rhombohedral barium indium bismuth oxide Ba2InBiO6 [R-3]
functional: DFT-PBEsol
mh* (harmonic average over directions): 1.698 m_0

orthorhombic ordered AlP0.25As0.25Sb0.5 [Amm2]
functional: r2SCAN+D4
mh* (harmonic average over directions): 0.245 m_0

monoclinic copper zirconium sulfide Cu2ZrS3 [C2/m]
functional: DFT-PBEsol
remark: doubtful
mh* (harmonic average over directions): 0.654 m_0

AgLaF4 [P4/mmm]
functional: DFT-PBEsol
remark: doubtful
mh* (harmonic average over directions): 6.447 m_0

triclinic lutetium gold oxide Lu3AuO6 [P-1]
functional: DFT-PBEsol
remark: doubtful
mh* (harmonic average over directions): 1.649 m_0

orthorhombic beryllium zinc telluride BeZnTe2 [Pmn21]
functional: DFT-PBEsol
mh* (harmonic average over directions): 0.284 m_0
shear modulus (VRH average): 31.13 GPa
VRH Young's modulus: 78.52 GPa
ν_VRH: 0.261
isotropic aggregate VP: 4.179 km/s

rhombohedral Ca3Zn3BiAs2H3 [R3]
functional: DFT-r2SCAN
mh* (harmonic average over directions): 0.396 m_0

tetragonal ordered ZnGe0.5Si0.5Sb2 [I-4]
functional: DFT-HSE06
mh* (harmonic average over directions): 0.115 m_0

orthorhombic magnesium cadmium zinc oxide Mg3Cd2ZnO6 [Amm2]
functional: r2SCAN+rVV10
mh* (harmonic average over directions): 1.996 m_0
shear modulus (VRH average): 43.05 GPa
VRH Young's modulus: 116.9 GPa
ν_VRH: 0.357
isotropic aggregate VP: 6.143 km/s

tetragonal cesium rubidium palladium hydride CsRbPdH4 [P-4n2]
functional: SOGGA
remark: doubtful
mh* (harmonic average over directions): 8.706 m_0

CdSnO3 [R3c]
functional: DFT-PBEsol
mh* (harmonic average over directions): 2.068 m_0
shear modulus (VRH average): 72.10 GPa
VRH Young's modulus: 188.6 GPa
C11: 297.4 GPa
C12: 144.5 GPa
C13: 109.6 GPa

rhombohedral BeZn3S3Se [R3m]
functional: SOGGA
mh* (harmonic average over directions): 0.436 m_0

tetragonal silver cadmium gallium selenide AgCd2GaSe4 [I-42m]
functional: BEEF-vdW
mh* (harmonic average over directions): 0.149 m_0

tetragonal Rb4KAgTe2H2 [I4/mmm]
functional: vdW-DF2
mh* (harmonic average over directions): 0.577 m_0
shear modulus (VRH average): 9.85 GPa
VRH Young's modulus: 24.47 GPa
frequency of the highest optical mode at Γ in the computed cell: 1155 cm^-1
ν_VRH: 0.242
isotropic aggregate VP: 2.808 km/s

monoclinic ordered K0.5Na0.5CuTe0.75Se0.25 [Cm]
functional: DFT-r2SCAN
mh* (harmonic average over directions): 0.230 m_0
frequency of the highest optical mode at Γ in the computed cell: 208.3 cm^-1
formation energy referenced to the P-3m1 phases of KNaCu2Te2 and KNaCu2Se2: 10.67 meV per atom

tetragonal LaLuCu2O2Se2 [P4mm]
functional: r2SCAN+D3(BJ)-ATM
mh* (harmonic average over directions): 0.618 m_0